Calculated properties

Crystal & Symmetry & Method & Density by the RPA [g/cm³] \\
\hline
Y-Cu-Al compound YCu$_{4}$Al$_{2}$ & Cmmm & derived from the RPA on the volume (on r2SCAN's orbitals) & 5.92 \\